Computed values

Formula, Space group, Case, Functional, Remark, Result
"antiparallel-stacked ZrSe2 bilayer (interlayer sliding, AbC AcB → AbC BaC)", -, "at +2% biaxial strain, sites lettered from the bottom, anions in capitals", rev-vdW-DF2, not checked against measurements; sensitive to the choice of valence shells, energy of a shear domain wall (Frenkel-Kontorova model) 0.606 eV/nm; energy of a tensile domain wall (Frenkel-Kontorova model) 0.929 eV/nm; width of a tensile domain wall (Frenkel-Kontorova model) 6.55 nm
4H-carborundum, P6_3mc, "O–C complex (O_i–C_Si), 4H polytype, charge 0, C1 symmetry, atom: the defect's C, with 4 C as neighbours", r2SCAN, -, "single-atom (Einstein) wavenumber (stiffest axis, with all other atoms held) 852 cm-1; single-atom (Einstein) wavenumber (middle axis, with all other atoms held) 709 cm-1; single-atom (Einstein) wavenumber (softest axis, with all other atoms held) 671 cm-1"
"hydroxylated (-111) surface of monoclinic ZrO2, with 4.5 bridging OH groups per nm²", -, "reaction Mo(C6H6)2 → Mo(C6H6)* + C6H6, 1.33 nm² cell, gas at 10 Pa", transition-state theory on rev-vdW-DF2//r2SCAN+rVV10, "this method missed its lab check on sticking probabilities; a lower path may exist; a structure isn't fully relaxed; from a constrained structure, not a true saddle; with estimated vibrations", "log10 of the net rate per site in s⁻¹, ignoring competing reactions (150 °C) -18.9; log10 of the net rate per site in s⁻¹, ignoring competing reactions (250 °C) -15.4; log10 of the net rate per site in s⁻¹, ignoring competing reactions (350 °C) -12.9; log10 of the net rate per site in s⁻¹, ignoring competing reactions (450 °C) -11.1"
wurtzite SrO, -, "stress-free, space group P63/mmc", r2SCAN+rVV10, not checked against measurements; the wurtzite cell's phonons weren't tested, mean bond length of Sr 2.494 Å; effective coordination number of Sr 4.9
YNiAl4, Cmcm, "r2SCAN structure, axes a < c < b", LAK, -, "product ρλ of resistivity and mean free path (constant mean free path, along a) 12.3 ×10⁻¹⁶ Ω m²; product ρλ of resistivity and mean free path (constant mean free path, along b) 34.3 ×10⁻¹⁶ Ω m²; product ρλ of resistivity and mean free path (constant mean free path, along c) 14.1 ×10⁻¹⁶ Ω m²; product ρλ of resistivity and mean free path (constant mean free path, from the conductivity's mean over directions) 16.6 ×10⁻¹⁶ Ω m²"
silanol-terminated α-quartz SiO2(0001) slab (geminal SiOH: 9.7 nm⁻²), -, "N atom (in C12H31N4W; bonded to 2 C and W) of reacted W(NtBu)2(NMe2)2 (turned into C12H31N4W (with H from the slab, on O)), coverage 0.70 per nm²", PBEsol ΔSCF on r2SCAN+rVV10 geometries, not checked against measurements; other products may be lower, core-level N 1s binding-energy shift (relative to N bonded to 2 C and W in gaseous W(NtBu)2(NMe2)2) -0.42 eV
IrBr4⁻ formation by electron attachment to gas-phase IrOBr4 with loss of a neutral oxygen atom, -, -, PBE0-D3(BJ)//ωB97X-D3(BJ), not checked against measurements, thermochemical threshold energy at 0 K -1.23 eV
*Al(CH3CH(CH2)CH3)3F + *IrF5 → *Al(CH3CH(CH2)CH3)2F + *Ir(CH3CH(CH2)CH3)F5 over IrAl(110) (Al/Ir-terminated), -, -, optB88-vdW//rev-vdW-DF2, this method puts whole depositions too far uphill; a bond is so stretched that an adsorbate may be little more than its pieces, reaction energy (each species adsorbed separately) -0.55 eV
amorphous Ta2O5 surface bearing 4.7 OH groups per nm², -, "bis(ethylcyclopentadienyl)ruthenium adsorbed on a full inhibitor layer of ethanol (bound by EtOH + OH* → C2H5O* + H2O; 4.7 per nm²), 1.27 nm² cell, gas at 10 Pa", transition-state theory on optB88-vdW//r2SCAN+rVV10, not checked against measurements; one patch of a glass that a learned potential made; the slab has a lower form; with estimated vibrations, "log10 of the equilibrium fractional coverage by the intact molecule, ignoring reactions (250 °C) -7.0"
"initially bare wurtzite ZnO(10-10), after replacing 6.0 O per nm² by 2 F each", -, 1.34 nm² cell, r2SCAN+rVV10, -, mean Bader charge before the modification (surface Zn bonded to 1 F of the added atoms) 1.27 e; mean Bader charge after the modification (surface Zn bonded to 1 F of the added atoms) 1.34 e; mean length of the intact back bonds to O before the modification (surface Zn bonded to 1 F of the added atoms) 1.932 Å; mean length of the intact back bonds to O after the modification (surface Zn bonded to 1 F of the added atoms) 1.959 Å
gaseous WCl3(OH), -, name: trichloro(hydroxo)tungsten, B2GP-PLYP-D3(BJ)//ωB97X-D3(BJ), "the singlet is spin-contaminated, so the true gap is probably about twice this", electronic energy of the singlet relative to the triplet 0.32 eV
"Si0.5Ge0.5(100) with OH and H coadsorbed at the Si and Ge sites, respectively, of every dimer, on alternate sides of the row", -, "O atom (in C5H8O2; bonded to C, and to Si of the surface; accepting an H bond from O) of reacted acetylacetone (enol) (inserted into a surface Ge-Si bond), coverage 0.82 per nm²", r2SCAN ΔSCF on r2SCAN+rVV10 geometries, not checked against measurements; one random arrangement of the alloy; other products may be lower, core-level O 1s binding-energy shift (relative to O bonded to C in gaseous Hacac) -0.93 eV; initial-state part of the O 1s shift (relative to O bonded to C in gaseous Hacac) 0.91 eV; final-state (screening) part of the O 1s shift (relative to O bonded to C in gaseous Hacac) -1.84 eV
aluminium nitride, -, "Zn on the Al site (Zn_Al), net spin 1 μB at charge 0 and 0 μB at charge -1", r2SCAN, "such barriers missed their lab check, and real ones can be far lower", Marcus capture barrier (hole capture at charge -1) 0.00 eV
a-In-Ga-Zn-O (In:Ga:Zn = 4:1:1) containing an O_i defect, -, "at a site where it rests at charge 0 as a peroxide ion, with O bonded to In at 2.12 Å, In at 2.29 Å, and O bonded to Ga at 2.07 Å, In at 2.17 Å, In at 2.49 Å", r2SCAN, "a learned potential made the glass; not checked against measurements, and a related check on crystals missed; a single hole may be bound too weakly; one site in one model; includes a lasting rearrangement of the glass", effective correlation energy U -0.20 eV
HfZn22, Fd-3m, -, rev-vdW-DF2, not checked against measurements, harmonic enthalpy of formation at 298 K -0.041 eV/atom
the aqueous equilibrium [Fe(H2O)6]²⁺ + C2H3O2⁻ ⇌ [Fe(C2H3O2)(H2O)5]⁺ + H2O, -, "ligand, in any protonation state: acetate", LC-ωPBE-D3(BJ)/SMD//B3LYP-D4 with no outer waters, the same calculation in ωB97M-V/SMD missed its lab check; the method's mean absolute error on like measurements is 8.8 log units, log10 of the binding constant at 25 °C 7.0